First-principles data

crystal & space group & method & result \\
\hline
orthorhombic Hf4FeGa3 & Pmm2 & r²SCAN & magnitude of the Fe spin magnetic moment with spin-orbit coupling 1.96 μ_B \\
Na2Ca3PaS6 & C2/m & r²SCAN & magnitude of the Pa spin magnetic moment with spin-orbit coupling 0.87 μ_B; net μ_spin (SOC) 0.93 μB per formula unit \\